Simulation summary

PBEsol+D3(BJ) gives a sheet of Sn2S3Se (P-1) (1 layer) a VBM depth below vacuum of 6.50 eV.
r²SCAN+SOC gives Sr3YPt8 (Cm, #8) a density of states N(E) averaged over approximately E_F ± 0.4 eV of 0.574 states/eV per atom.
r2SCAN meta-GGA predicts that FeNb2O6 (iron(II) niobate) (C2/m, #12) has an E_f of -2.59 eV/atom.
r²SCAN+SOC predicts that the (110) surface plane of BeGeN2 (I-42d, #122) (7.4 Å film) has a VBM depth below vacuum of 6.09 eV.
r²SCANh gives KTaO3 (KTO) (C2/c, #15) a calculated maximum gap around the Fermi energy of 4.735 eV and a calculated ε(lowest unoccupied) − ε(highest occupied) of 4.735 eV. Experimentally, KTaO3 (perovskite, Pm-3m) has a band gap of 3.6 eV.
DFT (PBEsol) predicts that the (11-20) surface plane of RhTeS2 (R-3m, #166) (3.5 Å film) (remark: doubtful) has a density of states N(E) averaged over approximately E_F ± 0.2 eV of 0.644 states/eV per atom.
MVS gives the (110) surface plane of ZrPdIn2 (P4/mmm, #123) (4.5 Å film) a vacuum work function of 4.14 eV.
r2SCAN meta-GGA predicts that the neutral La self-interstitial (La_i) in MgLa9Sn2 (P4/mmm, #123) (24-atom cell) has a largest displacement of a host atom of 0.372 angstrom.
DFT-LDA predicts that Ga substituting for Ti in TiSi2C3 (P3m1) (1 in 9) (remark: doubtful: it includes the strain energy of another functional's geometry) has an energy of substitution of 2.19 eV.
HSE03 predicts that the (001) surface plane of Nb2Co7 (C2/m, #12) (5.8 Å film) (remark: doubtful) has a vacuum work function of 4.58 eV.
DFT (PBEsol) predicts that substitutional Ba (Ba_Ta) in Ta (tantalum metal) (Im-3m, #229) (1 in 32) has a density of states N(E) averaged over approximately E_F ± 0.4 eV of 1.226 states/eV per atom.
PET-OMat-S (machine-learned potential) gives Ni4Al (I4/m, #87) a cell volume per atom of 11.2 Å3/atom.
r2SCAN meta-GGA gives Ni substituting for Pd (next to 1 Te) in Pd13Te3 (Fd-3m) (1 in 26) an a-axis lattice constant of 12.75 angstrom, a mean shortest interatomic distance from the doping site of 2.393 angstrom and a relative change in volume per atom of -0.812 %.
r2SCAN meta-GGA predicts that substitutional Pb on the Si site (Pb_Si) in Sr5Ge2Si (I4/mcm, #140) (1 in 4) has a density of states N(E) averaged over approximately E_F ± 0.4 eV of 0.420 states/eV per atom.
HSE06 hybrid DFT gives the (010) surface plane of K2Se5 (potassium pentaselenide) (C2/m, #12) (12.4 Å film) a nearest-neighbor distance averaged over all atoms of 2.631 angstrom, a slab thickness between the outermost nuclei of 12.22 angstrom and a minimum nearest-neighbour distance of 2.327 angstrom.
r2SCAN meta-GGA gives the (100) surface plane of MgHg2Se3 (Imm2, #44) (8.6 Å film) a surface energy per unit area of 0.28 J/m².